the reaction TaCl2* + H* → TaCl* + HCl* on N-terminated ε-TaN(10-11) by harmonic transition-state theory on optB88-vdW//rev-vdW-DF2 (remark: the same calculation in rev-vdW-DF2 missed its lab check on barriers; freeing the products takes more than this barrier; probably too high; only an estimate, as no saddle converged; a reactant or product has no intact minimum) -> log10 of the forward rate constant in s⁻¹ at 200 °C, per site at unit coverages -15.9, log10 of the forward rate constant in s⁻¹ at 300 °C, per site at unit coverages -10.4, log10 of the forward rate constant in s⁻¹ at 400 °C, per site at unit coverages -6.5
elementary step Si2H6(ads) + Cl(ads) → SiH3SiH2(ads) + HCl(ads) on tetragonal MoSi2(112) with Si termination by harmonic transition-state theory on rev-vdW-DF2 (remark: this method missed its lab check on barriers) -> log10 of the forward rate constant in s⁻¹ at 200 °C, per site at unit coverages -2.0, log10 of the forward rate constant in s⁻¹ at 300 °C, per site at unit coverages 0.5, log10 of the forward rate constant in s⁻¹ at 400 °C, per site at unit coverages 2.2, log10 of the backward rate constant in site⁻¹ s⁻¹ at 300 °C and unit coverages 5.2
H2O* + I* → HI* + OH* step on the (111) surface of Mo by harmonic transition-state theory on optB88-vdW//rev-vdW-DF2 (remark: the same calculation in rev-vdW-DF2 missed its lab check on barriers) -> log10 of the forward rate constant in s⁻¹ at 200 °C, per site at unit coverages -2.2, log10 of the forward rate constant in s⁻¹ at 300 °C, per site at unit coverages 0.3, log10 of the forward rate constant in s⁻¹ at 400 °C, per site at unit coverages 2.1, log10 of the backward rate constant in site⁻¹ s⁻¹ at 300 °C and unit coverages 11.8
H loss from cyclo[CH(O)CH2CH2CHCHCH]* to the surface, giving cyclo[CH(O)CH2CHCHCHCH]* + H*, on Rh(111) by harmonic transition-state theory on optB88-vdW//rev-vdW-DF2 (remark: the same calculation in rev-vdW-DF2 missed its lab check on barriers) -> log10(k1/s⁻¹), forward step, T = 200 °C 7.7, log10(k1/s⁻¹), forward step, T = 300 °C 8.6, log10(k1/s⁻¹), forward step, T = 400 °C 9.3, log10 of the backward rate constant in site⁻¹ s⁻¹ at 300 °C and unit coverages 7.1
breakdown of Ir(CH2CHCH)(CO)3 already adsorbed on iridium (111) into Ir(CO)3* and CH2CHCH* by harmonic transition-state theory on r2SCAN+rVV10//rev-vdW-DF2 (remark: the same calculation in rev-vdW-DF2 missed its lab check on barriers) -> log10(k1/s⁻¹), forward step, T = 200 °C 13.0, log10(k1/s⁻¹), forward step, T = 300 °C 13.1, log10(k1/s⁻¹), forward step, T = 400 °C 13.1, log10 of the backward rate constant in site⁻¹ s⁻¹ at 300 °C and unit coverages 7.2
the reaction Co(acac)* → Co* + acac* on Co/Si-terminated CoSi(100), acac: acetylacetonate by harmonic transition-state theory on r2SCAN+rVV10//rev-vdW-DF2 (remark: the same calculation in rev-vdW-DF2 missed its lab check on barriers; the energy of spin polarization is rev-vdW-DF2's; the saddle has no imaginary mode on a rigid slab; may be too high, as its change with spin is borrowed; the barrier may be too low, as DFT didn't follow the whole path; a much lower path may exist; the slab's lower magnetic state isn't used) -> log10(k1/s⁻¹), forward step, T = 200 °C -4.3, log10(k1/s⁻¹), forward step, T = 300 °C -1.0, log10(k1/s⁻¹), forward step, T = 400 °C 1.4, log10 of the backward rate constant in site⁻¹ s⁻¹ at 300 °C and unit coverages 4.1
HfHCl* dissociation to HfCl* + H* on the HfN(100) surface exposing both Hf and N by harmonic transition-state theory on r2SCAN+rVV10//rev-vdW-DF2 (remark: the same calculation in rev-vdW-DF2 missed its lab check on barriers) -> log10(k1/s⁻¹), forward step, T = 200 °C -0.4, log10(k1/s⁻¹), forward step, T = 300 °C 2.0, log10(k1/s⁻¹), forward step, T = 400 °C 3.7
SiH3Br* → SiH3* + Br* on W(110) by harmonic transition-state theory on r2SCAN+rVV10//rev-vdW-DF2 (remark: the same calculation in rev-vdW-DF2 missed its lab check on barriers; it probably has a faster way to split; the saddle is mainly another motion than the bond's breaking; further bonds break past the saddle) -> log10(k1/s⁻¹), forward step, T = 200 °C 11.9, log10(k1/s⁻¹), forward step, T = 300 °C 12.2, log10(k1/s⁻¹), forward step, T = 400 °C 12.4, log10 of the backward rate constant in site⁻¹ s⁻¹ at 300 °C and unit coverages 2.9, log10 γ at 300 °C, γ = reaction probability per gas-surface collision 0.0
the reaction cyclo[C(CH2CH3)CHCH(O)CHCH]* → cyclo[C(CHCH3)CHCH(O)CHCH]* + H* on Ru(10-11) by harmonic transition-state theory on RPBE//rev-vdW-DF2 -> log10(k1/s⁻¹), forward step, T = 200 °C 11.1, log10(k1/s⁻¹), forward step, T = 300 °C 11.3, log10(k1/s⁻¹), forward step, T = 400 °C 11.5, log10 of the backward rate constant in site⁻¹ s⁻¹ at 300 °C and unit coverages 7.4
the reaction OSiO* → SiO* + O* on Ni-terminated δ-Ni2Si(100) (axes b < a < c) by harmonic transition-state theory on r2SCAN+rVV10//rev-vdW-DF2 (remark: the same calculation in rev-vdW-DF2 missed its lab check on barriers) -> log10(k1/s⁻¹), forward step, T = 200 °C 5.3, log10(k1/s⁻¹), forward step, T = 300 °C 6.6, log10(k1/s⁻¹), forward step, T = 400 °C 7.6, log10 of the backward rate constant in site⁻¹ s⁻¹ at 300 °C and unit coverages 9.6
elementary step SiH2SiH2* → 2SiH2* on silicon-terminated IrSi(011) (indexed with b < a < c) by harmonic transition-state theory on optB88-vdW//rev-vdW-DF2 (remark: the same calculation in rev-vdW-DF2 missed its lab check on barriers; an adsorbate has partly split; a pose with a barely broken bond is lower) -> log10(k1/s⁻¹), forward step, T = 200 °C 7.0, log10(k1/s⁻¹), forward step, T = 300 °C 8.0, log10(k1/s⁻¹), forward step, T = 400 °C 8.7
scission of chemisorbed C2H5 into adsorbed CH3 and adsorbed CH2 on CsCl-type RuSi(110) with Ru/Si termination by harmonic transition-state theory on r2SCAN+rVV10//rev-vdW-DF2 (remark: the same calculation in rev-vdW-DF2 missed its lab check on barriers) -> log10(k1/s⁻¹), forward step, T = 200 °C -4.8, log10(k1/s⁻¹), forward step, T = 300 °C -1.8, log10(k1/s⁻¹), forward step, T = 400 °C 0.4, log10 of the backward rate constant in site⁻¹ s⁻¹ at 300 °C and unit coverages 2.2
the reaction CH3CCH* → CH2CCH* + H* on Si-terminated PtSi(011) (axes b < a < c) by harmonic transition-state theory on r2SCAN+rVV10//rev-vdW-DF2 (remark: the same calculation in rev-vdW-DF2 missed its lab check on barriers; no saddle, as the path falls straight to the products) -> log10(k1/s⁻¹), forward step, T = 200 °C -1.4, log10(k1/s⁻¹), forward step, T = 300 °C 1.2, log10(k1/s⁻¹), forward step, T = 400 °C 3.0, log10 of the backward rate constant in site⁻¹ s⁻¹ at 300 °C and unit coverages 3.1, log10 γ at 300 °C, γ = reaction probability per gas-surface collision 0.0
the reaction SiHN(C(CH3)(NCH(CH3)2))(CH(CH3)2)* → iPr-amd* + SiH* on Ni/Si-terminated NiSi(111), iPr-amd: N,N'-diisopropylacetamidinate by harmonic transition-state theory on optB88-vdW//rev-vdW-DF2 (remark: the same calculation in rev-vdW-DF2 missed its lab check on barriers; the surface itself rearranges; the saddle has no imaginary mode on a rigid slab) -> log10(k1/s⁻¹), forward step, T = 200 °C 7.4, log10(k1/s⁻¹), forward step, T = 300 °C 8.2, log10(k1/s⁻¹), forward step, T = 400 °C 8.8
dissociation of adsorbed Al(C2H5)Cl into Al(C2H5)* and Cl* on Al-terminated Al3Ti(110) by harmonic transition-state theory on optB88-vdW//rev-vdW-DF2 (remark: the same calculation in rev-vdW-DF2 missed its lab check on barriers) -> log10(k1/s⁻¹), forward step, T = 200 °C 10.2, log10(k1/s⁻¹), forward step, T = 300 °C 10.7, log10(k1/s⁻¹), forward step, T = 400 °C 11.0, log10 of the backward rate constant in site⁻¹ s⁻¹ at 300 °C and unit coverages 12.6
Al(N(CH3)2)(acac)* decomposition to Al(N(CH3)2)* + acac* over IrAl(110) (Al/Ir-terminated), acac: acetylacetonate by harmonic transition-state theory on RPBE//rev-vdW-DF2 (remark: the saddle has no imaginary mode on a rigid slab; the surface itself rearranges; a much lower path may exist; DFT didn't follow the whole path) -> log10(k1/s⁻¹), forward step, T = 200 °C -11.2, log10(k1/s⁻¹), forward step, T = 300 °C -7.2, log10(k1/s⁻¹), forward step, T = 400 °C -4.4, log10 of the backward rate constant in site⁻¹ s⁻¹ at 300 °C and unit coverages 4.2
the reaction MoOBr* → MoO* + Br* on Mo/N-terminated β-Mo2N(001) by harmonic transition-state theory on r2SCAN+rVV10//rev-vdW-DF2 (remark: the same calculation in rev-vdW-DF2 missed its lab check on barriers; the saddle has no imaginary mode on a rigid slab) -> log10(k1/s⁻¹), forward step, T = 200 °C 4.0, log10(k1/s⁻¹), forward step, T = 300 °C 5.6, log10(k1/s⁻¹), forward step, T = 400 °C 6.6, log10 of the backward rate constant in site⁻¹ s⁻¹ at 300 °C and unit coverages 11.9
CHNCH* dissociation into HCN* and CH* on the Al/Co-terminated CoAl(110) surface by harmonic transition-state theory on r2SCAN+rVV10//rev-vdW-DF2 (remark: the same calculation in rev-vdW-DF2 missed its lab check on barriers; the energy of spin polarization is rev-vdW-DF2's; the slab's lower magnetic state isn't used) -> log10(k1/s⁻¹), forward step, T = 200 °C 9.2, log10(k1/s⁻¹), forward step, T = 300 °C 10.0, log10(k1/s⁻¹), forward step, T = 400 °C 10.5, log10 of the backward rate constant in site⁻¹ s⁻¹ at 300 °C and unit coverages -4.9
the reaction SiO* → O* + Si* on Si-terminated Mo5Si3(110) by harmonic transition-state theory on RPBE//rev-vdW-DF2 -> log10(k1/s⁻¹), forward step, T = 200 °C 9.6, log10(k1/s⁻¹), forward step, T = 300 °C 10.1, log10(k1/s⁻¹), forward step, T = 400 °C 10.6, log10 of the backward rate constant in site⁻¹ s⁻¹ at 300 °C and unit coverages 7.8, log10 γ at 300 °C, γ = reaction probability per gas-surface collision 0.0
the reaction AlF3* → AlF2* + F* on Al-terminated γ-TiAl(110) by harmonic transition-state theory on optB88-vdW//rev-vdW-DF2 (remark: the same calculation in rev-vdW-DF2 missed its lab check on barriers) -> log10(k1/s⁻¹), forward step, T = 200 °C 5.6, log10(k1/s⁻¹), forward step, T = 300 °C 6.9, log10(k1/s⁻¹), forward step, T = 400 °C 7.9, log10 of the backward rate constant in site⁻¹ s⁻¹ at 300 °C and unit coverages 10.9, log10 γ at 300 °C, γ = reaction probability per gas-surface collision 0.0
dissociation of Co(cyclo[C(CHCH3)CHCHCHCH])* into Co* and cyclo[C(CHCH3)CHCHCHCH]* on the Si-terminated CoSi2(111) surface by harmonic transition-state theory on RPBE//rev-vdW-DF2 (remark: the program warned about an electronic state) -> log10(k1/s⁻¹), forward step, T = 200 °C -1.9, log10(k1/s⁻¹), forward step, T = 300 °C 0.7, log10(k1/s⁻¹), forward step, T = 400 °C 2.5, log10 of the backward rate constant in site⁻¹ s⁻¹ at 300 °C and unit coverages 8.4
dissociation of BH2N(C(CH3)(NCH(CH3)2))(CH(CH3)2)* into iPr-amd* and BH2* on the Cu(111) surface, iPr-amd: N,N'-diisopropylacetamidinate by harmonic transition-state theory on rev-vdW-DF2 (remark: this method missed its lab check on barriers) -> log10(k1/s⁻¹), forward step, T = 200 °C 1.0, log10(k1/s⁻¹), forward step, T = 300 °C 3.1, log10(k1/s⁻¹), forward step, T = 400 °C 4.6, log10 of the backward rate constant in site⁻¹ s⁻¹ at 300 °C and unit coverages 10.9, log10 γ at 300 °C, γ = reaction probability per gas-surface collision -7.8
elementary step Al(CH3CH(CH2)CH3)3Cl* + RuCl3* → Al(CH3CH(CH2)CH3)2Cl* + Ru(CH3CH(CH2)CH3)Cl3* on the Al termination of RuAl(100) by harmonic transition-state theory on rev-vdW-DF2 (remark: this method missed its lab check on barriers; a bond is so stretched that an adsorbate may be little more than its pieces; the barrier may be far too high, as the path may not begin at the reactant's lowest pose; only an estimate, as no saddle converged) -> log10 of the forward rate constant in s⁻¹ at 200 °C, per site at unit coverages 2.0, log10 of the forward rate constant in s⁻¹ at 300 °C, per site at unit coverages 3.7, log10 of the forward rate constant in s⁻¹ at 400 °C, per site at unit coverages 4.9
the reaction AlBr* + H* → Al* + HBr* on Al/Sc-terminated Al3Sc(111) by harmonic transition-state theory on r2SCAN+rVV10//rev-vdW-DF2 (remark: the same calculation in rev-vdW-DF2 missed its lab check on barriers; only an estimate, as no saddle converged) -> log10 of the forward rate constant in s⁻¹ at 200 °C, per site at unit coverages -6.6, log10 of the forward rate constant in s⁻¹ at 300 °C, per site at unit coverages -2.9, log10 of the forward rate constant in s⁻¹ at 400 °C, per site at unit coverages -0.3